When TiF4(ads) → TiF3(ads) + F(ads) on C54 TiSi2(111) (Si termination, CH3 precoverage 8.8 nm⁻²) (cell cross-section 1.36 nm^2) is calculated with rev-vdW-DF2 (remark: the surface itself rearranges; the layer rearranges into a higher form than its reference, and a lower one may exist; may include a further rebuilding of the surface; DFT didn't follow the whole path), the stretched Ti-F bond length in the TS geometry (bond breaking) is 2.79 Å, the abs(ν_imag) at the TS, rigid slab is 14 cm^-1, the q_ads(TS), net Bader charge is -0.74 e and the E_ZPE(TS) − E_ZPE(IS) is 0.00 eV.
When H interstitial near the Al2O3–Ge(001) interface (Al2O3 on the lower Ge(001) face, interface 2, 6.8 Å into the Ge, bonded to 2 Ge for q = +1, to 1 Ge for q = -1) is calculated with r2SCAN (remark: one site in one model; the same calculation in HSE06 missed its lab check), the trap energy E_T − E_V for the +1/-1 transition, referenced to the Ge valence band is 0.17 eV.
When a Hf atom (bonded to 5 O at 1.97 to 2.11 Å; 6.0 Å from the defect's centre; 0.8 Å into the amorphous HfO2 from the interface) at interstitial H (charge +1; 1.9 Å into the amorphous Al2O3 from the interface) in a stack of amorphous HfO2 film on amorphous Al2O3 is calculated with PBEsol ΔSCF on HSE06 geometries (remark: atoms' shifts narrowly missed their lab check; one small model of the interface; the frozen core made Hf's shifts 21% too large in test molecules), the XPS binding-energy shift of Hf 4f from the same atom's defect-free value is 0.12 eV, the initial-state contribution to the Hf 4f core-level shift relative to the same atom without the defect is 0.13 eV and the final-state relaxation contribution to the Hf 4f BE shift vs. the same atom with no defect is -0.01 eV.
When an In atom (bonded to 6 O at 2.12 to 2.63 Å) in amorphous indium-gallium oxide (2:1 In:Ga) (sample 3, generated by quenching, no defect introduced) is calculated with HSE06 on r2SCAN geometries (remark: such values missed their lab check, which had only other elements; a learned potential made the glass), the ¹¹⁵In C_Q is -204 MHz.
When the ligand transfer O* + PF5 → O-PF4* + F*, which hands F to a top Zn atom (originally bonded to 3 O) on bare (10-10) surface of wurtzite ZnO (1.34 nm^2 surface supercell) is calculated with transition-state theory on rev-vdW-DF2//r2SCAN+rVV10 (remark: not checked against measurements), the log10 k (k in s⁻¹) at 150 °C, starting from the adsorbed state is 8.6, the log10 k (k in s⁻¹) at 250 °C, starting from the adsorbed state is 9.4 and the log10 k (k in s⁻¹) at 350 °C, starting from the adsorbed state is 10.0.
We ran r2SCAN-D4/SMD//B3LYP-D4 with no outer waters on the binding of H4SiO4 to [MoO(OH)3(H2O)] in water to give [MoO(H3SiO4)(OH)2(H2O)2] (ligand, in any protonation state: silicate) (remark: not checked against measurements, and ωB97M-V/SMD's mean absolute error on binding constants is 9.3 log units) and found that its logarithm of the equilibrium constant (log_10 K) at 25 °C is 0.2.
We ran transition-state theory on r2SCAN+rVV10 with PBEsol's prefactor on the Co monomer at an A step (square microfacet) on Rh(111) (remark: this method missed its lab check on barriers; the slab's magnetism may be an artefact) and found that its rate constant k(25 °C) per path for descent of the step by hopping is 47000 s⁻¹, its rate constant k(100 °C) per path for descent of the step by hopping is 1.7e+06 s⁻¹, its rate constant k(250 °C) per path for descent of the step by hopping is 1.1e+08 s⁻¹ and its rate constant k(400 °C) per path for descent of the step by hopping is 1e+09 s⁻¹.
When an F atom (in F4P; bonded to P; F-P 1.55 Å; one of 2 alike) of reacted PF5 (split into F4HOP (with OH from the slab, with no bond to the surface) and F (on Al)) on hydroxylated α-Al2O3(0001), with 15.3 bridging OH per nm² (coverage 0.73 per nm²) is calculated with r2SCAN ΔSCF on r2SCAN+rVV10 geometries (remark: not checked against measurements; other products may be lower), the F 1s CLS relative to gas-phase PF5 (F bonded to P, averaged over 5 atoms) is -2.14 eV, the initial-state contribution to the F 1s core-level shift relative to F bonded to P in gaseous PF5, a mean over 5 such atoms is -1.25 eV and the ΔE_FS(F 1s) relative to the mean over 5 F atoms bonded to P in gaseous PF5 is -0.89 eV.
We ran HSE06 on an O vacancy near the interface of Hf0.5Zr0.5O2/SiO2 on Si(001) (2.1 Å into the amorphous SiO2 from interface 2, the first interface of SiO2 with Hf0.5Zr0.5O2, at a site bonded to 2 Si) (remark: one site in one model; one charge is only metastable; includes a wider rearrangement of the stack; not converged with the cell's size; this method missed its lab check) and found that its trap energy E_T − E_V for the +1/0 transition, referenced to the Si valence band is -0.48 eV, its thermodynamic transition level (+1/0), energy below the conduction band minimum of Si is 1.60 eV, its (+1/0) charge transition level above the a-SiO2 VBM is 3.16 eV, its separation between the amorphous SiO2 conduction-band edge and the +1/0 trap level, E_C − E_t is 4.31 eV, its (+1/0) charge transition level above the a-Hf0.5Zr0.5O2 VBM is 2.63 eV and its separation between the amorphous Hf0.5Zr0.5O2 conduction-band edge and the +1/0 trap level, E_C − E_t is 2.68 eV.
When migration of the Mn interstitial in TaN (P-6m2, No. 187) is calculated with r2SCAN, the Bader charge on Mn at the saddle point is -0.23 e, the magnetic moment of Mn at the transition state is 1.34 μB, the saddle-point relaxation volume is 20.6 Å³, the minimum Mn-N distance at the transition state is 1.81 Å and the minimum Mn-Ta distance at the transition state is 2.24 Å.
We ran PBEsol ΔSCF on r2SCAN+rVV10 geometries on a surface Zn atom (bonded to 3 S, and to Cl of the adsorbate; 0.3 Å below the adsorbate-free surface's top heavy atom) beside intact adsorbed SiMe3Cl on bare zinc-blende ZnS(110) (at a coverage of 0.82/nm²) (remark: its lab check passed, but had no case like this; its calibration, in a metal, may not carry over) and found that its BE(Zn 2p3/2) relative to E_vac of the surface prior to adsorption (single-line experimental calibration) is 1027.26 eV.
We ran LDA on polar orthorhombic (Pca21) HfO2 with Y on 6.25% of the cation sites and Nb on 6.25% of the cation sites (clamped to the polar phase's (001) plane at 0% biaxial strain, in its own lowest orientation, one quasi-random Hf28Y2Nb2O64 cell) (remark: not checked against measurements) and found that its theoretical E_g (counting any defect levels) is 3.16 eV.
We ran r2SCAN+rVV10 on zinc blende BeO (at the equilibrium lattice parameters) (remark: not checked against measurements) and found that its energy relative to the wurtzite-type (B4) structure is 13.6 meV per formula unit.
We ran r2SCAN molecular dynamics on the recoil ejection of F from the surface of initially bare W(110), then modified (added F: 28.3 per nm²) (kick along the outward normal to the F atom, which has 1 F-W bond to the surface and is outermost, 0.85 nm² cell at 0 K, one trajectory after a recoil of 6.796 eV) and found that its potential energy change ΔV at 6.84 fs along the trajectory is 1.93 eV, its potential energy change ΔV at 15.42 fs along the trajectory is 3.91 eV, its potential energy change ΔV at 26.8 fs along the trajectory is 5.02 eV, its potential energy change ΔV at 38.49 fs along the trajectory is 5.38 eV and its potential energy change ΔV at 54.56 fs along the trajectory is 5.44 eV.
We ran r2SCAN+rVV10 on the reaction CH2CH(CH3)2* → H* + CH2C(CH3)2(g) (β-hydride elimination; the group's β H atom goes to the Ge atom that bore the alkyl) at the two atoms of one dimer (Ge-CH2CH(CH3)2 and Ge-H) on otherwise hydrogen-covered germanium (001)-(2×1) surface (periodic surface cell, 2.56 nm²) and found that its H-Ge bond length of the newly formed bond in the product is 1.54 Å.
When substitutional W on the Hf site near the interface of amorphous HfO2 on monolayer WSe2 (z = 2.7 Å into a-HfO2 (z = 0 at interface 1), bonding neighbors: 7 O) is calculated with HSE06+D3(BJ) (remark: one site in one model; this method missed its lab check), the (+1/0) charge transition level above the a-HfO2 VBM is 3.74 eV and the separation between the amorphous HfO2 conduction-band edge and the +1/0 trap level, E_C − E_t is 1.81 eV.
When the removal of one surface atom as SiF(g) on F-covered Si(111) at 3.9 F atoms/nm², starting from the clean (2×2) reconstruction with adatoms and rest atoms (1.53 nm^2 surface supercell) is calculated with rev-vdW-DF2//r2SCAN+rVV10 (remark: not checked against measurements; an upper bound), the removal energy at the easiest site found, with any ligands taken from the surface is 4.34 eV.
When Cl on N's site in wurtzite AlN (P63mc) (net spin 1 μB at charge +1 and 0 μB at charge 0, in a metastable form at charge 0) is calculated with HSE06, the trap level E_t − E_v (+1/0) is 5.17 eV and the trap depth E_c − E_t (+1/0) is 0.42 eV.
When an orthorhombic (Pca2_1) ZrO2(001) ferroelectric capacitor with N-terminated TiN(111) electrodes at zero bias (8 cation layers thick, TiN (NaCl structure) strained to the film's in-plane lattice, single-domain state, abrupt interfaces, polarization zero at cubic fluorite) is calculated with PBEsol on r2SCAN+rVV10 geometries (remark: not checked against measurements; an electrode reconstructed), the internal electric field along the film normal (positive along the polarization) is 8.8 MV/cm.
We ran r2SCAN+rVV10 on one S atom on free-standing monolayer h-BN with a 21.8° tilt boundary of pentagons and heptagons, with B-B bonds (the relaxed defect's two sides differ, and one is called the upper, where it lands from above) and found that its ω_max of the guest (harmonic, fixed sheet) is 453 cm^-1, its harmonic vib. freq. of the guest (2nd highest, frozen host) is 344 cm^-1 and its 3rd highest harmonic normal-mode frequency of the guest with all host atoms frozen is 217 cm^-1.
We ran HSE06 ΔSCF on r2SCAN+rVV10 geometries on a surface Hf atom (bonded to 5 O and N, and to F of the adsorbate; 1.3 Å below the adsorbate-free surface's top heavy atom) beside reacted NF3 (split into F2N (on N) and F (on Hf)) on aminated m-HfO2(001) with 3.8 bridging NH2/nm² and 3.8 bridging OH/nm² (at a coverage of 0.95/nm²) (remark: its lab check passed, but had no case like this; the surface is metastable, as it has a lower form; its calibration, in a metal, may not carry over; other products may be lower; less sure for a transition metal in a compound) and found that its BE(Hf 4f7/2) relative to E_vac of the surface prior to adsorption (single-line experimental calibration) is 20.90 eV.
When an N atom (in C6H18N3Zr; bonded to 2 C and Zr, and to Ti of the surface; one of 2 alike) of the adsorbed product of the step Zr(NMe2)4 → Zr(NMe2)3* + NMe2* on pristine TiN(100) (at a coverage of 0.86/nm²) is calculated with RPBE ΔSCF on r2SCAN+rVV10 geometries (remark: not checked against measurements; the program warned about the relaxation's electronic state; the product may have lower forms; the hole is probably overscreened in this small cell), the N 1s BE shift (adsorbate-free surface WF added, ref. N bonded to 2 C and Zr in TDMAZ gas) is -1.10 eV.
We ran r2SCAN+rVV10 on the band of the twist of CH2 bonded to two C (mixed with the wag of CH2 bonded to two C; the higher in wavenumber of 2 such; one mode per cell) at the reacting site after the step Ru(chd)(CO)3 → Ru(chd)(CO)2* + CO (chd = 1,3-cyclohexadiene) on Q³ α-cristobalite SiO2(101) surface (4.9 SiOH nm⁻²) (supercell cross-section 1.6 nm²) (remark: not checked against measurements; the product may have lower forms) and found that its IR intensity per cell with the field normal to the surface is 0.0 km/mol.
We ran HISS on the oxygen vacancy with an added fluorine atom near the interface of monoclinic HfO2(001) deposited on amorphous SiO2 (0.2 Å from interface 1 in m-HfO2) (remark: one site in one model; the defect moves or rebonds away from this site; includes a wider rearrangement of the stack; its depth differs with its charge; the same calculation in HSE06 missed its lab check) and found that its defect level (+1/-1) measured from the valence band edge of monoclinic HfO2 is 5.09 eV.